First-principles data

- TaWSe₄ (space group C2/m), +3% (100) biaxial strain: PBE+D3(BJ) lattice parameter a 25.75 Å, b 3.455 Å, c-axis lattice parameter 5.986 Å, crystal density 8.727 g/cm3, average distance from each atom to its closest neighbor 2.571 Å, shortest center-to-vertex distance in the W coordination polyhedron 2.564 Å [observed: unstrained W0.50Ta0.50Se2 (alloy, CdCl2 type, R-3m): density 8.999 g/cm³ (powder, X-ray density)]
- Ba2MnCoO6 (space group P4/mmm): DFT-PBE lattice parameter a 3.901 Å, c-axis lattice parameter 8.167 Å, crystal density 6.474 g/cm3, average distance from each atom to its closest neighbor 2.104 Å
- wurtzite SiC, +2% (0001) biaxial strain: DFT-PBE lattice parameter a 3.152 Å, c-axis lattice parameter 5.054 Å, crystal density 3.061 g/cm3, average distance from each atom to its closest neighbor 1.911 Å, shortest center-to-vertex distance in the Si coordination polyhedron 1.911 Å, d_max from Si to its first coordination shell 1.922 Å [observed: unstrained SiC (2H wurtzite, P63mc): density 3.2 g/cm³ (single crystal, X-ray density, X-ray diffraction); unstrained SiC (2H, P63mc): a = 3.08 Å (approximate value)]
- SnO₂ (space group P6₂22): DFT-PBEsol lattice parameter a 5.982 Å, c-axis lattice parameter 6.593 Å, crystal density 3.675 g/cm3, average distance from each atom to its closest neighbor 1.938 Å, shortest interatomic distance involving Sn 1.938 Å [observed: SnO2 (phase not stated): density 6950 kg/m³ (tetragonal)]
- Pt2ZnSn (space group F-43m), at 4 GPa: DFT-PBEsol lattice parameter a 6.340 Å, crystal density 14.97 g/cm3, average distance from each atom to its closest neighbor 2.745 Å, shortest center-to-vertex distance in the Sn coordination polyhedron 2.745 Å, d_max from Sn to its first coordination shell 2.745 Å, volumetric strain -2.295 %
- ZrSnSSe3 (space group P3m1): PBE+D3(BJ) lattice parameter a 3.759 Å, c-axis lattice parameter 11.98 Å, crystal density 5.424 g/cm3, average distance from each atom to its closest neighbor 2.661 Å, shortest center-to-vertex distance in the Se coordination polyhedron 2.707 Å, d_max from Se to its first coordination shell 2.709 Å
- HfSSe (space group P2/m), -1.5% (100) biaxial strain: PBE+D3(BJ) lattice parameter a 5.988 Å, b 3.603 Å, c-axis lattice parameter 6.225 Å, crystal density 7.161 g/cm3, average distance from each atom to its closest neighbor 2.569 Å, shortest center-to-vertex distance in the Se coordination polyhedron 2.649 Å
- Na₄SeSO₈ (space group F222), -2.4% [100] uniaxial strain: DFT-r2SCAN lattice parameter a 5.840 Å, b 10.00 Å, c-axis lattice parameter 12.48 Å, crystal density 3.016 g/cm3, average distance from each atom to its closest neighbor 1.781 Å, shortest center-to-vertex distance in the Na coordination polyhedron 2.292 Å
- Ni₂CuZn₃ (space group P4/mmm), +2% (110) biaxial strain: DFT-PBEsol lattice parameter a 2.669 Å, c-axis lattice parameter 10.10 Å, crystal density 8.706 g/cm3, average distance from each atom to its closest neighbor 2.482 Å, shortest center-to-vertex distance in the Cu coordination polyhedron 2.565 Å, d_max from Cu to its first coordination shell 2.669 Å
- Ga4AlAs5 (space group Cm): DFT-PBE lattice parameter a 13.51 Å, b 4.079 Å, c-axis lattice parameter 9.975 Å, crystal density 4.726 g/cm3, average distance from each atom to its closest neighbor 2.491 Å, β (conventional cell) 119.6 degrees
- ScBi₂FeO₆ (space group R3), +2% (0001) biaxial strain: DFT-PBEsol lattice parameter a 5.756 Å, c-axis lattice parameter 13.85 Å, crystal density 7.708 g/cm3, average distance from each atom to its closest neighbor 2.070 Å, shortest center-to-vertex distance in the Bi coordination polyhedron 2.269 Å, d_max from Bi to its first coordination shell 2.544 Å
- Ta₄Ru₂N₃ (space group C2/m), -0.75% (001) biaxial strain: DFT-r2SCAN lattice parameter a 5.149 Å, b 9.122 Å, c-axis lattice parameter 4.856 Å, crystal density 14.10 g/cm3, average distance from each atom to its closest neighbor 2.106 Å, shortest center-to-vertex distance in the Ru coordination polyhedron 2.160 Å
- TiTa₄NbC₆ (space group P3m1): DFT-PBEsol lattice parameter a 3.129 Å, c-axis lattice parameter 15.30 Å, crystal density 11.99 g/cm3, average distance from each atom to its closest neighbor 2.206 Å, shortest center-to-vertex distance in the Ta coordination polyhedron 2.204 Å, d_max from Ta to its first coordination shell 2.222 Å
- Hf₄SnGeSi₂O₁₆ (space group P-4m2): DFT-PBE lattice parameter a 6.706 Å, c-axis lattice parameter 6.300 Å, crystal density 7.136 g/cm3, average distance from each atom to its closest neighbor 1.809 Å, shortest center-to-vertex distance in the Si coordination polyhedron 1.648 Å, d_max from Si to its first coordination shell 1.658 Å
- Zn₅S₃Se₂ (space group R3m): DFT-PBEsol lattice parameter a 3.862 Å, c-axis lattice parameter 47.46 Å, crystal density 4.722 g/cm3, average distance from each atom to its closest neighbor 2.340 Å, shortest center-to-vertex distance in the S coordination polyhedron 2.312 Å, d_max from S to its first coordination shell 2.346 Å
- Sr2HfTiO6 (space group P4mm): DFT-PBEsol lattice parameter a 5.625 Å, c-axis lattice parameter 4.086 Å, crystal density 6.392 g/cm3, average distance from each atom to its closest neighbor 2.079 Å, shortest center-to-vertex distance in the Sr coordination polyhedron 2.688 Å, d_max from Sr to its first coordination shell 3.025 Å